Calculations on La$_2$Rh$_2$In$_3$(100) in #12 (film 14.1 angstroms in thickness) with MACE-MPA-0 (machine-learned potential) yield a surface energy σ of 0.84 J m⁻².
With DFT-PBEsol, we obtain for a neutral $\mathrm{Si_{Sn}}$ center (site 1 of 2) in ordered Sn$_{0.375}$Si$_{0.625}$ in #115 (32-site supercell) an average outward displacement of the defect's nearest neighbors of -0.173 Å and a maximum displacement of a host atom from its unrelaxed position of 0.184 Å.
With DFT-r2SCAN, we obtain for a $\mathrm{Zr_{Hf}}$ center (13-fold site) in Hf$_3$Pd$_4$Ge$_2$Si$_2$ in #12 (1 out of 9) a DOS within ~0.4 eV of E$_F$ of 0.299 states/eV per atom.
With DFT-PBEsol, we obtain for a neutral Tc interstitial in Rb2TcF6 in P-3m1 (27-atom cell, from the pure elements) a formation energy E$_f$ of 1.70 eV.
With DFT-PBEsol, we obtain for Ru$_2$PtAl$_3$(101) in #123 (film 8.6 angstroms in thickness) a DOS within ~0.2 eV of E$_F$ of 0.593 states/eV per atom.
Calculations on a neutral $\mathrm{V_{Co}}$ center (5-fold site) in Y$_2$CuCo$_3$Ge$_4$ in #115 (30-site supercell) with DFT-r2SCAN (remark: doubtful) yield a cell spin magnetic moment of 3.938 Bohr magnetons.
With DFT-r2SCAN, we obtain for tricobalt boride(100) in #62 (film 10.2 angstroms in thickness) a workfunction of 4.48 eV.
With DFT-r2SCAN, we obtain for Ni$_2$AuGa in #123 a DOS within ~0.4 eV of E$_F$ of 0.649 states/eV per atom.
With DFT-PBEsol, we obtain for Cr substituting for W in TaWMo3N5 in P3m1 (1 in 4) a DOS within ~0.4 eV of E$_F$ of 0.491 states/eV per atom, a spin polarisation in the vicinity of the Fermi level of 3.04 % and a max. atomic spin moment m$_s$ of 1.226 Bohr magnetons.
Calculations on TiW$_3$ in #166 with r2SCAN+rVV10+SOC yield a formation enthalpy of -0.03 eV/atom.
With DD-r2SCANH, we obtain for a neutral $\mathrm{V_{O}}$ center (site 2 of 2) in Y$_2$MnSnO$_6$ in #146 (40-site supercell) a calculated largest eigenvalue gap in the neighborhood of the Fermi level of 3.362 eV, a calculated HOMO-LUMO energy gap ΔE$_{HL}$ of 3.362 eV, a cell spin magnetic moment of 20 Bohr magnetons and a max. atomic spin moment m$_s$ of 4.584 Bohr magnetons.
With optB88-vdW, we obtain for a $\mathrm{Cd_{Pd}}$ center (site 2 of 3) in SrPd$_{12}$ in #71 (1 out of 24) (remark: doubtful: it includes the strain energy of another functional's geometry) a substitution energy of -1.19 eV.
With DFT-PBEsol, we obtain for Ba$_4$GeBr$_4$ in #12 an atomic volume of 42.0 Å3/atom.
Calculations on Cu substituting for Ga in zinc-blende GaN in F-43m (1 in 16) with DFT-r2SCAN yield a cell spin magnetic moment of 2 Bohr magnetons and a max. atomic spin moment m$_s$ of 0.705 Bohr magnetons.
With DFT-PBEsol, we obtain for the (001) surface of Sr2Ga3 in Cmcm (8.6 Å film) a surface energy σ of 0.90 J m⁻².
With HISS, we obtain for Sc$_5$As$_4$S(100) in #87 (film 8.5 angstroms in thickness) (remark: doubtful: it includes the strain energy of another functional's geometry) a surface energy σ of 1.04 J m⁻².
Calculations on SrPtAuSn2 in P4/nmm with PET-OMAD-S (machine-learned potential) (remark: without LO-TO splitting) yield a highest-frequency Γ mode without LO–TO splitting of 192 cm^-1.
With PET-OMAD-S+D3(BJ) (machine-learned potential), we obtain for Cs4Sn2BrCl3I4 in C2/m a bulk modulus B$_0$ of 18 GPa.
Calculations on AlB$_5$P$_5$As in #6 with DFT-r2SCAN yield a lattice parameter a of 5.835 Å, a b-axis lattice constant of 3.320 Å and a lattice constant c of 8.259 Å.
Calculations on the (111) surface of CrIr3 in Pm-3m (8.7 Å film) with DFT-PBEsol yield a surface energy σ of 2.87 J m⁻².
With DFT-PBEsol, we obtain for CaZnGe(11-20) in #187 (film 4.2 angstroms in thickness) a calculated bandgap energy of 0.00 eV.
With evGW@r2SCAN, we obtain for Cd$_2$Zn$_2$S$_3$Se in #38 a calculated largest eigenvalue gap in the neighborhood of the Fermi level of 2.180 eV and a calculated HOMO-LUMO energy gap ΔE$_{HL}$ of 2.180 eV.
Calculations on Pb$_4$CdS$_5$(010) in #71 (film 11.7 angstroms in thickness) with DFT-HSE06 yield a mean nearest-neighbour distance of 2.702 Å, a slab thickness d between the centres of the outermost atoms of 9.347 Å and a shortest interatomic distance d$_{min}$ of 2.671 Å.
Calculations on PtV$_2$Se$_6$ in #12 with rVV10 yield a DOS within ~0.4 eV of E$_F$ of 0.545 states/eV per atom, a spin polarisation in the vicinity of the Fermi level of 33.98 % and a max. atomic spin moment m$_s$ of 1.144 Bohr magnetons.